crystal; symmetry; system; theory; result; observed
Fe3Ni2; Fmmm; -; DFT (PBE); net spin moment 1.74 μ_B/atom; Fe0.6Ni0.4 (alloy, Fm-3m): saturation moment per atom = 1.82 μB
PtSeTe; P3m1; (11-20) surface, 7.8 Å film; DFT (PBEsol); "average nearest-neighbour interatomic distance 2.509 angstrom; distance between the top and bottom atomic planes of the slab 5.959 angstrom; minimum nearest-neighbour distance 2.418 angstrom"; -